First-principles data

| formula | space group | case | functional | remark | result |
|---|---|---|---|---|---|
| NaCa<sub>2</sub>Ir<sub>2</sub>O<sub>7</sub> (sodium calcium iridium oxide) | No. 36 | (1 0 0) face | r2SCAN | - | adsorption energy of whole H2O in r2SCAN -0.97 eV |
| AlSiS | No. 166 | - | HSE06 | - | magnetic moment 0.0 μB/atom |
| Hf<sub>2</sub>Ti<sub>5</sub>Al<sub>13</sub> intermetallic | No. 123 | (1 1 3) face | r2SCAN | - | surface energy 1.6 J/m2 |
| Zr<sub>5</sub>Te<sub>4</sub> (zirconium telluride) | No. 87 | (1 1 0) face | r2SCAN | - | adsorption energy of whole NH3 in r2SCAN -1.00 eV |
| KSrSc<sub>6</sub>Au<sub>8</sub>Ge<sub>8</sub> | No. 156 | - | r2SCAN | - | formation energy -0.7 eV/atom |
| Lu<sub>2</sub>MgPtO<sub>6</sub> (lutetium magnesium platinum oxide) | No. 14 | - | r2SCAN | - | formation energy -2.7 eV/atom |
| Cs4NaSnWO3F9 | P3m1 | (0001) surface | r2SCAN | may be polar | surface energy 0.3 J/m2 |
| Cu<sub>2</sub>TaS<sub>4</sub> (copper tantalum sulfide) | No. 121 | (0 0 1) face | r2SCAN+D4 | - | surface energy 0.1 J/m2 |
| Ho2Ni2Cu | Immm | - | r2SCAN | - | shear modulus 28 GPa; Young's modulus 78 GPa |
| TiVGa<sub>6</sub> intermetallic | No. 123 | (1 1 1) face | r2SCAN+rVV10 | - | work function 4.4 eV |
| Ti<sub>4</sub>VO<sub>8</sub> (titanium vanadium oxide) | No. 1 | - | r2SCAN+U | - | magnetic moment 0.0 μB/atom |
| L21 Co<sub>2</sub>FeGa | - | - | r2SCAN | - | shear modulus 105 GPa; Young's modulus 269 GPa |
| NiGa<sub>16</sub>Sn<sub>7</sub>O<sub>40</sub> (nickel gallium tin oxide) | No. 25 | - | r2SCANh | - | volume 12 Å³/atom |
| Sc<sub>2</sub>Ga<sub>4</sub>O<sub>9</sub> (scandium gallium oxide) | No. 12 | carriers: electrons | HSE06 | - | least vertical distance from the electrons' band to the next, near its edge, in HSE06, up to 5 eV 0.62 eV |
| PbMn4O9 | C2/m | - | r2SCAN+U+rVV10 | - | bulk modulus 63 GPa |
| Cu2RuSiSe4 | I-42m | - | HSE06 | - | formation energy -0.3 eV/atom |
| Zr<sub>3</sub>Cd<sub>2</sub>B<sub>4</sub> (zirconium cadmium boride) | No. 164 | - | r2SCAN+rVV10 | - | magnetic moment 0.0 μB/atom |
| ZnTa2O6 | P42/mnm | - | a fit to the RPA's screening (on r2SCAN's bands) | - | inverse range of the screening 1.41 Å⁻¹ |
| BiScO<sub>4</sub> (bismuth scandium oxide) | No. 65 | - | G₀W₀@r2SCAN | - | calculated band gap by G0W0 1.99 eV |
| GaNb<sub>3</sub>O<sub>9</sub> (gallium niobium oxide) | No. 26 | (2 1 0) face | r2SCAN | - | ionization potential 7.4 eV |
| Al3BO6 | Pnma | ion: O, by: vacancy, directions: 1 | r2SCAN (on a learned potential's structures, which DFT didn't relax again where its forces were small, with any size correction from that potential's own relaxations) | - | migration barrier for O by vacancies along the easiest path 1.90 eV |
| Ca<sub>4</sub>Ni<sub>3</sub>O<sub>10</sub> (calcium nickel oxide) | No. 14 | - | r2SCAN | - | shear modulus 59 GPa; Young's modulus 154 GPa |
| KHf20HTe8 | Pm | - | r2SCAN+rVV10 | - | formation energy -0.5 eV/atom |
| Ti<sub>2</sub>TcAl intermetallic | No. 51 | - | PBEsol | - | bulk modulus 164 GPa |